Calculated properties

- Ga-doped wurtzite ZnO with Ga on 12.5% of cation sites and charge-compensating vacancies on 6.25% of cation sites, stress-free, one quasi-random Zn39Ga6O48 cell: r2SCAN (remark: not checked against measurements) electromechanical coupling kt² 9.7 %